Relaxed structures from a DFT study of these cases:
- O on N's site with added H near the interface of Al2SiO5 on GaN(0001)
- O on N's site near the interface of Al2SiO5 on GaN(0001)

They can include metastable forms and reference structures, such as a clean host or a free molecule. Learned potentials proposed many of the starting structures, and made any amorphous part.

A periodic cell (Al30Ga75H5N74O77Si15, charge +2), relaxed in r2SCAN:
276
Lattice="11.4785 0 0 -0.4415 11.47 0 0.5053 -0.5656 23.5528" pbc="T T T"
N 3.576 0.921 0.03
N 0.986 10.137 0.036
N 0.454 1.664 0.062
N 2.677 3.964 0.072
N 8.051 5.553 0.088
N 10.27 7.847 0.064
N 7.224 8.596 0.056
N 9.369 10.866 0.084
Ga 8.45 0.721 0.5
Ga 5.375 1.488 0.486
Ga 7.553 3.732 0.543
Ga 3.618 7.527 0.519
Ga 10.67 3.013 0.628
Ga 4.486 4.515 0.567
Ga 1.395 5.297 0.603
Ga 9.861 5.999 0.592
Ga 6.673 6.821 0.625
Ga 0.575 8.329 0.644
Ga 5.837 9.828 0.557
Ga 2.805 10.553 0.581
Ga 2.229 2.195 0.673
Ga 8.924 9.076 0.723
Ga -0.345 11.377 0.707
N 8.453 0.684 2.485
N 5.381 1.442 2.479
N 7.578 3.739 2.514
N 4.488 4.5 2.545
N 3.594 7.558 2.532
N 5.827 9.876 2.531
N 2.273 2.193 2.608
N 10.667 2.981 2.582
N 1.404 5.297 2.568
N 9.805 6.039 2.562
N 6.698 6.809 2.588
N 0.541 8.332 2.589
N 8.925 9.097 2.645
N 2.738 10.617 2.563
N -0.366 11.375 2.633
Ga 5.814 3.233 3.139
Ga 4.064 9.33 3.149
Ga 6.699 0.181 3.157
Ga 3.627 0.932 3.166
Ga 0.502 1.703 3.222
Ga 8.89 2.467 3.158
Ga 2.727 4.004 3.166
Ga 11.121 4.766 3.192
Ga 8.026 5.524 3.163
Ga 4.922 6.286 3.16
Ga 1.862 7.058 3.217
Ga 10.252 7.811 3.217
Ga 7.134 8.59 3.197
Ga 0.977 10.113 3.212
Ga 9.329 10.896 3.214
N 6.698 0.172 5.131
N 8.896 2.46 5.124
N 5.811 3.237 5.108
N 2.717 3.996 5.135
N 11.117 4.757 5.148
N 8.021 5.526 5.132
N 4.916 6.293 5.134
N 3.609 0.94 5.162
N 0.506 1.695 5.178
N 1.842 7.064 5.18
N 10.241 7.832 5.178
N 7.122 8.597 5.163
N 4.045 9.346 5.15
N 0.964 10.124 5.196
N 9.341 10.889 5.17
Ga 5.391 1.464 5.736
Ga 7.576 3.738 5.743
Ga 4.483 4.507 5.746
Ga 6.683 6.797 5.748
Ga 2.736 10.623 5.686
Ga 11.54 -0.08 5.809
Ga 8.46 0.689 5.781
Ga 2.267 2.228 5.763
Ga 10.655 2.978 5.765
Ga 1.401 5.268 5.769
Ga 9.79 6.032 5.752
Ga 3.613 7.561 5.787
Ga 0.525 8.336 5.807
Ga 8.892 9.101 5.777
Ga 5.799 9.866 5.786
N 8.465 0.679 7.743
N 5.377 1.463 7.688
N 2.256 2.216 7.74
N 10.662 2.97 7.725
N 7.577 3.73 7.706
N 4.469 4.502 7.712
N 1.399 5.269 7.727
N 9.8 6.033 7.703
N 6.67 6.796 7.707
N 8.88 9.099 7.742
N 11.547 -0.092 7.788
N 3.601 7.575 7.757
N 0.543 8.373 7.78
N 5.744 9.87 7.764
O 2.724 10.643 7.8
Ga 6.69 0.19 8.342
Ga 3.638 1.042 8.312
Ga 5.81 3.259 8.344
Ga 11.114 4.75 8.338
Ga 8.019 5.53 8.289
Ga 10.214 7.818 8.322
Ga 0.483 1.705 8.385
Ga 8.905 2.47 8.366
Ga 2.718 4.019 8.379
Ga 4.925 6.263 8.374
Ga 1.843 7.04 8.367
Ga 7.106 8.575 8.356
Ga 9.313 10.863 8.422
Ga 4.054 9.279 8.503
Ga 0.908 10.136 8.479
N 8.032 5.535 10.217
N 6.667 0.198 10.264
N 3.652 1.095 10.256
N 8.917 2.472 10.332
N 5.803 3.255 10.297
N 11.128 4.735 10.293
N 4.932 6.203 10.338
N 1.83 7.038 10.308
N 10.202 7.789 10.268
N 7.055 8.567 10.293
N 0.476 1.686 10.353
N 2.712 4.021 10.363
N 0.938 10.16 10.445
N 9.28 10.839 10.41
H 3.41 0.145 10.509
N 3.959 9.246 10.469
Ga 9.78 6.005 10.832
Ga 0.443 8.269 10.836
Ga 5.434 1.477 10.943
Ga 2.224 2.252 10.901
Ga 7.581 3.788 10.854
Ga 6.697 6.767 10.897
Ga 5.764 9.874 10.939
Ga 8.406 0.692 10.963
Ga 10.663 2.992 10.989
Ga 4.489 4.468 11.049
Ga 1.375 5.286 10.954
Ga 8.822 9.013 11.005
Ga 11.45 -0.061 11.058
Ga 3.619 7.373 11.071
Ga 2.493 9.847 11.623
H 8.908 8.567 12.459
O 1.139 8.637 12.566
O 6.053 10.366 12.613
O 2.272 2.035 12.748
O 7.568 3.831 12.704
O 9.789 5.674 12.674
O 6.846 6.41 12.681
O 8.367 1.085 12.822
O 5.472 1.803 12.797
O 1.149 5.51 12.85
O 11.121 0.37 12.911
O 11.14 3.16 12.881
O 4.174 4.166 12.931
O 3.529 7.085 12.874
O 3.387 10.518 13.017
Al 7.14 2.255 13.42
Al 11.112 4.837 13.507
Al 8.206 5.425 13.511
Al 0.638 1.777 13.55
Al 3.895 2.213 13.615
Al 9.527 0.198 13.886
Al 2.262 6.479 13.866
O 8.19 10.095 13.988
Si 0.642 8.867 14.124
Si 6.5 10.084 14.101
Al 6.408 7.061 14.3
O 10.562 8.827 14.287
Si 4.384 4.718 14.482
Si 2.925 10.83 14.533
O 8.178 7.042 14.605
O 5.961 8.66 14.614
O 1.404 10.209 14.569
O 3.504 0.935 14.752
Al 8.92 8.635 14.805
O 8.864 4.485 14.854
O 5.634 5.601 14.854
O 1.209 7.512 14.901
O 7.209 2.418 15.084
O 4.24 3.209 15.133
O 3.022 5.421 15.132
O 6.532 -0.275 15.162
O 0.87 1.763 15.211
O 11.24 5.287 15.264
O 9.775 0.805 15.443
O 3.634 10.31 15.944
Si 9.818 4.791 16.058
Al 0.145 6.8 16.371
O 8.705 9.268 16.363
Si 6.814 2.45 16.591
Al 5.726 -0.397 16.693
Al 1.203 1.036 16.689
Al 3.881 2.346 16.732
O 5.472 1.496 16.857
O 10.125 3.446 16.944
Al 9.578 1.312 17.031
Al 2.769 5.018 17.036
O 9.741 6.167 16.959
O 0.877 10.768 16.972
O 1.666 3.594 17.101
O 6.678 3.901 17.226
O 11.249 8.304 17.157
O 2.837 1.092 17.393
O 1.499 6.269 17.371
Al 2.736 10.728 17.499
O 7.886 1.621 17.552
O 4.06 3.867 17.7
O 3.913 6.597 17.693
O 6.729 6.8 17.703
O 6.598 10.119 17.737
Si 8.218 9.7 17.789
Al 11.66 3.321 17.878
Si 0.453 9.5 17.913
O 11.333 1.447 17.954
O 9.437 -0.284 18.196
Al 8.443 6.747 18.213
O 2.072 9.104 18.185
O 4.307 10.856 18.274
Al 2.459 7.375 18.436
Si 5.346 6.901 18.509
Al 5.604 4.083 18.588
O 8.509 8.451 18.778
Al 5.522 10.054 19.235
O 11.244 10.144 19.191
Al 10.784 0.12 19.284
O 8.789 5.335 19.273
O 4.994 8.311 19.25
Al 7.551 1.712 19.407
O 11.293 4.154 19.363
O 9.147 2.574 19.527
O 5.41 5.586 19.534
O 6.196 2.791 19.623
Si 9.687 4.131 19.762
O 7.162 0.036 19.951
O 2.065 6.974 20.021
O 10.664 0.892 20.918
O 5.377 10.015 21.089
O 1.726 -0.368 21.287
O 1.394 2.563 21.29
O 2.318 4.723 21.271
O 9.383 7.277 21.3
O 6.349 7.485 21.346
O 7.624 1.929 21.362
O 4.589 2.596 21.405
O 10.023 3.856 21.384
O 2.926 9.059 21.354
O 8.061 9.829 21.364
Al 9.403 2.141 21.549
Si 6.216 2.913 21.517
Al 0.43 4.236 21.493
O 6.678 4.456 21.492
Al 5.656 5.865 21.495
O 0.309 6.047 21.474
Si 2.393 6.352 21.469
O 4.036 6.679 21.486
Al 4.601 8.437 21.531
O 0.219 8.658 21.454
Si 6.783 10.789 21.491
Al 7.927 8.113 21.712
Al 0.816 0.993 21.762
Al 3.029 3.202 21.773
Si 1.512 9.597 21.806
Si 10.869 7.322 21.858
H 4.032 0.356 22.561
H 8.52 4.996 22.621
H 9.871 10.221 22.617
N 7.177 -0.353 23.263
N 9.446 1.926 23.44
N 6.294 2.687 23.423
N 2.304 6.522 23.36
N 11.677 4.171 23.485
N 5.458 5.712 23.524
N 4.617 8.735 23.499

A periodic cell (Al30Ga75H5N74O77Si15, charge +2), relaxed in r2SCAN:
276
Lattice="11.4785 0 0 -0.4415 11.47 0 0.5053 -0.5656 23.5528" pbc="T T T"
N 3.593 0.92 0.031
N 7.246 8.602 0.043
N 1.001 10.131 0.041
N 0.475 1.662 0.061
N 2.701 3.959 0.082
N 8.081 5.548 0.074
N 10.292 7.841 0.059
N 9.39 10.87 0.073
Ga 8.467 0.723 0.481
Ga 5.39 1.492 0.482
Ga 7.577 3.729 0.537
Ga 3.641 7.525 0.511
Ga 5.858 9.83 0.543
Ga 10.691 3.004 0.633
Ga 4.511 4.51 0.568
Ga 1.42 5.289 0.613
Ga 9.885 5.998 0.591
Ga 6.702 6.819 0.603
Ga 0.593 8.325 0.643
Ga 2.823 10.55 0.57
Ga 2.248 2.191 0.677
Ga 8.949 9.077 0.702
Ga -0.323 11.377 0.705
N 8.482 0.684 2.475
N 5.402 1.442 2.479
N 7.604 3.733 2.514
N 3.62 7.549 2.528
N 5.858 9.872 2.536
N 2.299 2.186 2.614
N 10.696 2.975 2.59
N 4.514 4.49 2.551
N 1.431 5.287 2.577
N 9.832 6.032 2.562
N 6.729 6.795 2.573
N 0.57 8.326 2.588
N 8.963 9.095 2.63
N 2.762 10.614 2.559
N -0.339 11.374 2.634
Ga 6.728 0.192 3.135
Ga 5.84 3.228 3.145
Ga 4.951 6.278 3.147
Ga 4.082 9.322 3.124
Ga 3.652 0.926 3.169
Ga 0.533 1.699 3.233
Ga 8.919 2.465 3.158
Ga 2.754 3.993 3.178
Ga 11.148 4.761 3.198
Ga 8.056 5.515 3.161
Ga 1.888 7.05 3.215
Ga 10.283 7.805 3.211
Ga 7.179 8.572 3.153
Ga 1.001 10.107 3.207
Ga 9.357 10.895 3.205
N 6.733 0.177 5.123
N 8.929 2.458 5.128
N 5.839 3.226 5.121
N 8.055 5.514 5.134
N 4.949 6.283 5.125
N 7.19 8.561 5.135
N 4.08 9.337 5.139
N 3.641 0.926 5.168
N 0.544 1.691 5.193
N 2.747 3.981 5.151
N 11.147 4.755 5.154
N 1.874 7.055 5.176
N 10.28 7.823 5.173
N 0.992 10.114 5.191
N 9.373 10.887 5.166
Ga 5.878 9.832 5.613
Ga 6.712 6.774 5.735
Ga 2.756 10.612 5.687
Ga 11.575 -0.085 5.814
Ga 8.498 0.691 5.778
Ga 5.409 1.461 5.757
Ga 2.308 2.21 5.798
Ga 10.691 2.977 5.775
Ga 7.606 3.73 5.752
Ga 4.51 4.502 5.756
Ga 1.432 5.26 5.781
Ga 9.822 6.029 5.761
Ga 3.643 7.546 5.775
Ga 0.562 8.326 5.811
Ga 8.948 9.096 5.764
H 4.983 10.652 7.296
N 8.521 0.701 7.741
N 5.382 1.447 7.727
N 10.702 2.979 7.732
N 7.595 3.731 7.717
N 4.493 4.507 7.719
N 1.428 5.263 7.736
N 9.825 6.043 7.713
N 6.681 6.804 7.7
N 3.621 7.546 7.736
N 8.918 9.112 7.732
N 5.668 9.996 7.695
N 11.577 -0.095 7.79
N 2.305 2.185 7.779
N 0.576 8.365 7.777
O 2.748 10.602 7.802
Ga 8.051 5.525 8.306
Ga 6.788 0.308 8.421
Ga 0.515 1.704 8.405
Ga 8.951 2.497 8.384
Ga 5.818 3.266 8.368
Ga 2.744 4.006 8.401
Ga 11.146 4.759 8.362
Ga 4.932 6.258 8.412
Ga 1.864 7.027 8.401
Ga 10.273 7.816 8.361
Ga 7.235 8.494 8.373
Ga 9.352 10.879 8.439
Ga 3.651 0.993 8.45
Ga 4.031 9.203 8.528
Ga 0.91 10.118 8.509
N 8.058 5.561 10.228
N 6.715 0.242 10.303
N 8.943 2.498 10.342
N 5.803 3.268 10.311
N 11.157 4.762 10.309
N 1.882 7.051 10.327
N 10.288 7.825 10.294
N 7.106 8.587 10.263
N 3.632 0.904 10.384
N 0.493 1.695 10.361
N 2.732 4.006 10.367
N 4.921 6.262 10.365
N 4.047 9.297 10.413
N 9.303 10.859 10.412
N 0.975 10.174 10.48
Ga 2.272 2.212 10.905
Ga 7.589 3.804 10.865
Ga 9.819 6.044 10.863
Ga 6.699 6.777 10.904
Ga 5.832 9.899 10.916
Ga 8.452 0.728 11.006
Ga 5.397 1.48 10.97
Ga 10.693 3.016 10.998
Ga 1.417 5.296 10.988
Ga 0.564 8.314 10.957
Ga 8.892 9.025 11.009
Ga 11.477 -0.052 11.075
Ga 4.489 4.506 11.073
Ga 3.612 7.5 11.154
Ga 2.791 10.595 11.16
H 8.902 8.609 12.472
O 6.025 10.346 12.612
O 7.557 3.842 12.706
O 9.785 5.684 12.698
O 6.834 6.426 12.681
O 0.952 8.203 12.741
O 5.453 1.819 12.811
O 2.231 2.081 12.752
O 11.085 0.376 12.911
O 8.353 1.093 12.855
O 11.1 3.161 12.887
O 4.152 4.159 12.929
O 1.17 5.455 12.878
O 3.557 7.064 12.916
O 3.315 10.413 12.894
Al 7.113 2.272 13.431
Al 0.612 1.783 13.537
Al 11.117 4.835 13.518
Al 8.189 5.44 13.524
Al 3.859 2.233 13.629
Al 2.158 6.623 13.838
Al 9.505 0.178 13.917
O 8.14 10.089 14.023
Si 6.453 10.082 14.112
Si 0.545 8.821 14.181
Al 6.346 7.048 14.303
O 10.48 8.884 14.441
O 1.328 10.204 14.438
Si 2.871 10.78 14.396
Si 4.286 4.751 14.472
O 3.455 0.878 14.64
O 8.122 7.03 14.628
O 5.93 8.655 14.629
O 5.576 5.585 14.846
O 8.811 4.467 14.857
Al 8.836 8.628 14.873
O 7.118 2.423 15.094
O 2.961 5.506 15.123
O 1.148 7.54 15.075
O 6.472 -0.266 15.156
O 0.797 1.748 15.204
O 4.091 3.24 15.151
O 11.212 5.25 15.287
O 9.741 0.766 15.482
O 3.555 10.27 15.85
Si 9.777 4.757 16.049
Al 0.099 6.761 16.45
O 8.632 9.24 16.435
Al 1.073 0.849 16.594
Si 6.685 2.451 16.592
Al 5.622 -0.365 16.66
Al 3.643 2.414 16.789
O 5.317 1.533 16.851
O 10.116 3.382 16.892
O 0.764 10.598 16.878
Al 9.505 1.371 17.035
O 1.779 3.523 17.013
Al 2.785 5.057 17.005
O 9.692 6.123 16.959
O 6.629 3.908 17.23
O 2.702 0.991 17.312
O 1.465 6.199 17.433
O 11.154 8.171 17.385
Al 2.66 10.648 17.402
O 7.784 1.612 17.532
O 3.894 6.624 17.702
O 6.708 6.802 17.728
Al 0.244 3.255 17.751
O 4.028 3.905 17.763
Si 8.146 9.711 17.847
O 6.533 10.139 17.756
O 11.316 1.402 17.904
Si 0.39 9.439 17.969
O 9.37 -0.27 18.243
Al 8.427 6.747 18.235
O 2.024 9.071 18.195
O 4.216 10.818 18.219
Si 5.323 6.914 18.529
Al 2.417 7.347 18.456
Al 5.584 4.098 18.605
O 8.436 8.455 18.842
O 11.322 4.11 19.217
Al 5.446 10.078 19.223
O 11.245 10.194 19.217
Al 10.754 0.149 19.267
O 8.818 5.316 19.275
O 4.966 8.315 19.297
Al 7.543 1.72 19.386
O 9.163 2.545 19.461
O 6.207 2.817 19.642
O 5.397 5.599 19.557
Si 9.746 4.097 19.682
O 7.097 0.071 19.957
O 2.074 6.972 20.057
O 10.683 0.899 20.916
O 5.357 10.029 21.093
O 1.752 -0.372 21.304
O 1.42 2.561 21.299
O 10.099 3.821 21.311
O 2.337 4.72 21.296
O 9.395 7.293 21.298
O 6.362 7.493 21.349
O 7.661 1.951 21.351
O 4.615 2.595 21.419
O 2.94 9.047 21.369
O 8.053 9.861 21.352
Al 9.434 2.139 21.535
Si 6.243 2.924 21.505
Al 0.46 4.225 21.53
O 6.703 4.467 21.504
Al 5.678 5.868 21.493
O 0.295 6.021 21.468
Si 2.425 6.346 21.49
O 4.058 6.675 21.511
Al 4.619 8.432 21.505
O 0.238 8.647 21.453
Si 6.764 10.805 21.476
Al 7.94 8.139 21.68
Al 0.835 0.988 21.754
Al 3.054 3.197 21.78
Si 10.883 7.311 21.849
Si 1.526 9.59 21.809
H 4.048 0.358 22.562
H 8.552 4.99 22.605
H 9.901 10.229 22.606
N 7.186 -0.347 23.26
N 9.47 1.929 23.434
N 6.32 2.686 23.423
N 2.32 6.514 23.37
N 11.699 4.164 23.5
N 5.481 5.708 23.53
N 4.638 8.733 23.499

A periodic cell (Al30Ga75H5N74O77Si15, charge +2), relaxed in r2SCAN:
276
Lattice="11.4785 0 0 -0.4415 11.47 0 0.5053 -0.5656 23.5528" pbc="T T T"
N 3.586 0.918 0.032
N 7.234 8.6 0.045
N 0.993 10.132 0.042
N 0.466 1.661 0.064
N 2.691 3.959 0.075
N 8.065 5.549 0.081
N 10.28 7.842 0.062
N 9.379 10.868 0.08
Ga 8.457 0.72 0.495
Ga 5.383 1.49 0.488
Ga 7.564 3.73 0.545
Ga 3.631 7.525 0.517
Ga 10.682 3.007 0.632
Ga 4.5 4.512 0.57
Ga 1.407 5.288 0.605
Ga 9.873 5.994 0.587
Ga 6.689 6.822 0.616
Ga 0.583 8.324 0.643
Ga 5.847 9.829 0.552
Ga 2.816 10.549 0.579
Ga 2.241 2.191 0.674
Ga 8.933 9.075 0.712
Ga -0.334 11.376 0.708
N 8.465 0.682 2.483
N 5.393 1.439 2.481
N 7.591 3.733 2.518
N 3.614 7.551 2.53
N 5.844 9.874 2.529
N 2.289 2.186 2.61
N 10.684 2.974 2.587
N 4.504 4.49 2.55
N 1.421 5.284 2.57
N 9.82 6.028 2.558
N 6.717 6.803 2.581
N 0.557 8.323 2.589
N 8.941 9.093 2.635
N 2.754 10.611 2.564
N -0.35 11.373 2.636
Ga 5.828 3.224 3.149
Ga 4.083 9.324 3.143
Ga 6.712 0.181 3.156
Ga 3.643 0.927 3.167
Ga 0.523 1.7 3.228
Ga 8.906 2.463 3.159
Ga 2.745 3.992 3.175
Ga 11.138 4.76 3.193
Ga 8.04 5.518 3.163
Ga 4.943 6.278 3.154
Ga 1.883 7.046 3.206
Ga 10.263 7.803 3.203
Ga 7.152 8.584 3.187
Ga 0.992 10.105 3.206
Ga 9.341 10.892 3.204
N 6.714 0.175 5.133
N 8.918 2.457 5.127
N 5.826 3.221 5.122
N 2.74 3.974 5.15
N 8.039 5.515 5.133
N 4.941 6.28 5.128
N 4.072 9.337 5.145
N 3.627 0.927 5.163
N 0.534 1.693 5.188
N 11.139 4.75 5.151
N 1.871 7.043 5.166
N 10.255 7.817 5.164
N 7.148 8.586 5.153
N 0.981 10.11 5.197
N 9.355 10.885 5.16
Ga 7.592 3.729 5.749
Ga 9.807 6.02 5.749
Ga 6.703 6.789 5.748
Ga 2.76 10.611 5.674
Ga 11.552 -0.082 5.787
Ga 8.478 0.688 5.777
Ga 5.396 1.452 5.761
Ga 2.3 2.206 5.795
Ga 10.677 2.974 5.769
Ga 4.505 4.5 5.756
Ga 1.426 5.252 5.772
Ga 3.641 7.548 5.772
Ga 0.545 8.304 5.765
Ga 8.916 9.094 5.764
Ga 5.834 9.862 5.769
N 8.494 0.684 7.739
N 5.37 1.443 7.724
N 10.69 2.968 7.732
N 7.591 3.721 7.714
N 4.492 4.501 7.722
N 1.432 5.251 7.732
N 9.82 6.021 7.701
N 6.693 6.792 7.71
N 3.635 7.564 7.734
N 0.565 8.31 7.74
N 8.92 9.096 7.73
N 5.806 9.87 7.739
N 11.562 -0.097 7.775
N 2.299 2.175 7.787
O 2.732 10.601 7.785
Ga 6.72 0.194 8.339
Ga 11.144 4.751 8.345
Ga 8.038 5.523 8.292
Ga 10.238 7.802 8.312
Ga 7.153 8.566 8.345
Ga 0.9 10.066 8.323
Ga 3.659 0.979 8.433
Ga 0.504 1.702 8.394
Ga 8.929 2.472 8.372
Ga 5.82 3.249 8.358
Ga 2.749 3.997 8.395
Ga 4.945 6.262 8.396
Ga 1.892 7.019 8.364
Ga 4.125 9.263 8.45
Ga 9.328 10.862 8.418
H 1.779 -0.226 10.035
N 8.065 5.55 10.22
N 10.289 7.831 10.247
N 6.702 0.227 10.259
N 8.947 2.494 10.338
N 5.807 3.265 10.308
N 11.166 4.767 10.298
N 1.896 7.059 10.3
N 7.146 8.559 10.287
N 3.626 0.884 10.395
N 0.494 1.693 10.367
N 2.739 4.006 10.373
N 4.929 6.255 10.36
N 4.086 9.288 10.383
N 1.022 10.338 10.405
N 9.281 10.855 10.406
Ga 9.817 6.039 10.836
Ga 5.415 1.474 10.944
Ga 2.277 2.22 10.918
Ga 7.595 3.8 10.857
Ga 6.713 6.772 10.894
Ga 0.537 8.239 10.89
Ga 5.884 9.88 10.899
Ga 8.416 0.727 10.974
Ga 10.691 3.029 10.992
Ga 1.424 5.298 10.973
Ga 8.896 9.014 11.012
Ga 11.377 -0.005 11.118
Ga 4.503 4.505 11.068
Ga 3.634 7.504 11.122
Ga 2.946 10.563 11.24
H 9.048 8.631 12.478
O 0.886 8.525 12.602
O 6.029 10.372 12.597
O 7.569 3.842 12.702
O 9.789 5.703 12.675
O 6.842 6.415 12.677
O 8.352 1.093 12.836
O 5.461 1.813 12.797
O 2.244 2.078 12.765
O 11.084 0.393 12.944
O 11.127 3.186 12.883
O 4.168 4.164 12.939
O 1.159 5.52 12.86
O 3.531 7.094 12.89
O 3.358 10.36 12.975
Al 7.121 2.271 13.421
Al 11.113 4.864 13.512
Al 8.202 5.439 13.513
Al 0.621 1.807 13.559
Al 3.879 2.219 13.626
Al 9.486 0.194 13.923
Al 2.237 6.545 13.876
O 8.15 10.089 14.001
Si 0.556 8.872 14.131
Si 6.458 10.084 14.094
Al 6.369 7.05 14.293
Si 4.342 4.723 14.488
O 10.507 8.854 14.483
O 1.344 10.226 14.51
Si 2.889 10.777 14.455
O 8.137 7.035 14.618
O 5.929 8.654 14.597
O 3.482 0.878 14.657
O 8.867 4.477 14.837
O 5.611 5.584 14.853
O 1.184 7.547 14.947
Al 8.851 8.633 14.865
O 7.152 2.428 15.085
O 3.003 5.465 15.137
O 6.487 -0.276 15.157
O 0.824 1.782 15.222
O 4.152 3.214 15.152
O 11.232 5.296 15.275
O 9.744 0.796 15.477
O 3.583 10.282 15.9
Si 9.804 4.79 16.053
Al 0.128 6.816 16.383
O 8.616 9.266 16.413
Al 1.127 0.939 16.64
Si 6.741 2.455 16.59
Al 5.66 -0.378 16.677
Al 3.758 2.398 16.788
O 5.384 1.523 16.855
O 10.13 3.433 16.921
O 0.809 10.687 16.935
Al 9.536 1.357 17.049
Al 2.781 5.057 17.034
O 9.699 6.159 16.952
O 1.734 3.58 17.071
O 6.654 3.912 17.223
O 2.761 1.047 17.34
O 11.189 8.24 17.291
O 1.483 6.262 17.383
Al 2.686 10.69 17.446
O 7.825 1.622 17.541
O 4.053 3.903 17.744
O 3.9 6.618 17.704
O 6.712 6.811 17.72
Al 11.7 3.301 17.819
Si 8.16 9.719 17.837
O 6.545 10.146 17.762
O 11.322 1.433 17.933
Si 0.41 9.475 17.957
O 9.391 -0.265 18.233
Al 8.431 6.756 18.224
O 2.039 9.098 18.204
O 4.243 10.849 18.25
Al 2.432 7.374 18.449
Si 5.331 6.918 18.527
Al 5.607 4.105 18.601
O 8.459 8.462 18.823
Al 5.462 10.081 19.238
O 11.233 10.179 19.218
Al 10.761 0.145 19.284
O 11.312 4.133 19.303
O 8.804 5.328 19.27
O 4.968 8.323 19.28
Al 7.546 1.721 19.399
O 9.159 2.56 19.481
O 6.205 2.813 19.632
O 5.406 5.603 19.551
Si 9.715 4.114 19.72
O 7.115 0.063 19.963
O 2.067 6.967 20.037
O 10.672 0.902 20.925
O 5.358 10.028 21.098
O 1.739 -0.371 21.299
O 1.41 2.559 21.291
O 10.054 3.839 21.348
O 2.327 4.72 21.283
O 9.388 7.288 21.298
O 6.352 7.494 21.347
O 7.647 1.951 21.355
O 4.605 2.596 21.41
O 2.929 9.048 21.362
O 8.052 9.849 21.355
Si 6.231 2.923 21.514
Al 0.444 4.229 21.501
O 6.69 4.466 21.5
Al 5.666 5.87 21.5
O 0.3 6.033 21.472
Si 2.407 6.348 21.48
O 4.045 6.677 21.499
Al 4.607 8.435 21.52
O 0.228 8.651 21.455
Si 6.767 10.799 21.488
Al 9.419 2.142 21.553
Al 7.932 8.129 21.692
Al 0.827 0.99 21.761
Al 3.043 3.199 21.775
Si 1.518 9.592 21.811
Si 10.874 7.316 21.854
H 4.043 0.352 22.563
H 8.531 4.989 22.614
H 9.886 10.227 22.613
N 7.181 -0.348 23.264
N 9.457 1.927 23.444
N 6.307 2.686 23.423
N 2.312 6.515 23.366
N 11.688 4.163 23.487
N 5.471 5.71 23.529
N 4.627 8.732 23.499
